Ga5As3Se3 [Pmm2], Se-on-As antisite (Se_As), 2g (0, 0.17, 0.76), in the defect's most favourable growth limit by r2SCAN+rVV10 with HSE06 band edges => defect formation energy at mid-gap 0.61 eV
Rb2GeS3 [C2/m], Ge vacancy defect (v_Ge), growth conditions giving the lowest defect formation energy by r2SCAN+rVV10 with HSE06 band edges => defect formation energy at mid-gap 0.67 eV